* CaSb₂F₁₂, neutral F vacancy (V_F) (site 1 of 6) in a sheet, 30-atom cell: PBEsol (remark: doubtful) ionization potential 7.85 eV
* Cs₂NH₅(010) surface (space group Cm), 6.6 Å film: sX-LDA ionization potential 3.85 eV
* InAl2P2Sb (space group Imm2), (100) surface, 12.3 Å film: LDA ionization potential 5.12 eV
* Ba-Ca-Pb compound BaCaPb (space group P4/nmm), (101) facet, 13.3 Å film: r2SCAN+rVV10 ionization potential 3.84 eV
* lutetium pyrosilicate(010) surface (space group P2₁/c), 15.9 Å film: PBEsol+D3 ionization potential 6.56 eV
* Cd₃Hg₂S₄Se(100) surface (space group I4̄m2), 4.2 Å film: r2SCAN+D3(BJ) ionization potential 5.71 eV
* Mg4ZnSe5 (space group I-4m2), (100) surface, 6.2 Å film: r2SCAN ionization potential 6.01 eV
* Mg2Cd2S3Se (space group Cm), (010) surface, 8.2 Å film: TASK ionization potential 6.43 eV
* rubidium mercury oxide (Rb₂HgO₂) (space group I4/mmm), (110) facet, 8.7 Å film: r2SCAN+D4 ionization potential 4.00 eV
* scheelite-type BaWO4 (space group I41/a), (001) surface, 6.3 Å film: LDA ionization potential 7.06 eV
* yttrium indium iodide (YInI₆), neutral Y antisite on the In site (Y_In) in a sheet, 32-atom cell: PBEsol ionization potential 6.44 eV
* radium tin fluoride (RaSnF₆) (space group R3̄), (112̄0) facet, 11.3 Å film: PBEsol ionization potential 9.13 eV
* GaAl4AsSb4 (space group R3m), (11-20) surface, 4.3 Å film: PBEsol+D3(BJ) ionization potential 5.11 eV
* strontium lead selenide (Sr₄PbSe₅) (space group I4/m), (100) facet, 14.7 Å film: HSE06 ionization potential 4.61 eV
* Li₃BrI₂(010) surface (space group Imm2), 13.1 Å film: HSE12s ionization potential 7.46 eV
* KLi₂SbSe₄(100) surface (space group I4̄2m), 3.5 Å film: HSE06 ionization potential 6.35 eV
* B4NP2As (space group Cm), (010) surface, 7.6 Å film: HSE06 ionization potential 5.98 eV
* ZrSn₃S₇Se (space group Pm), two-dimensional (2D) nanosheet, 1 layer: rVV10 ionization potential 6.26 eV
* RhAsP (space group P21/c), (100) surface, 10.9 Å film: HSE06 ionization potential 5.44 eV
* In₅NP₂Sb₂(112̄0) surface (space group R3m), 6.3 Å film: r2SCAN+SOC (remark: doubtful: the cells may differ in a second way, such as a distortion that only some of them made, so their differences needn't come from the stated change) ionization potential 5.08 eV
* francium thallium chloride (FrTl₂Cl₃) (space group I4/mmm), (100) facet, 9.4 Å film: PBEsol ionization potential 5.21 eV
* Cs₅F₄Cl(110) surface (space group C2/m), 8.1 Å film: HSE06 ionization potential 6.20 eV
* calcium peroxide(100) surface (space group Pna2₁), 14.0 Å film: HSEsol ionization potential 5.07 eV
* germanium monotelluride (space group R3̄m), two-dimensional (2D) nanosheet, 3 layers: r2SCAN+rVV10 ionization potential 4.11 eV
* calcium lanthanum zirconium oxide (CaLa₂ZrO₆) (space group R3̄), (101̄0) facet, 3.4 Å film: HSE06 ionization potential 5.37 eV
* Cd₂Zn₃STe₄(112̄0) surface (space group R3m), 6.5 Å film: PBEsol ionization potential 5.40 eV
* Mg₂CuAs₂O₈(001) surface (space group P1̄), 6.2 Å film: r2SCAN ionization potential 7.74 eV
* rubidium potassium cadmium phosphide (Rb₂K₂CdP₂) (space group R3̄m), (112̄0) facet, 11.6 Å film: SG4 ionization potential 2.44 eV
* cadmium aluminum chloride (CdAlCl₄) (space group P1̄), two-dimensional (2D) nanosheet, 1 layer: sX-LDA ionization potential 6.99 eV
* Pt₃TeS₅, two-dimensional (2D) nanosheet: SG4 (remark: doubtful) ionization potential 5.22 eV
* PbCdBr₂I₂ (space group C2/m), two-dimensional (2D) nanosheet, 1 layer: rVV10 ionization potential 6.57 eV
* yttrium scandium aluminum nitride (YScAl₂N₄) (space group R3m), (112̄0) facet, 6.2 Å film: HISS ionization potential 4.69 eV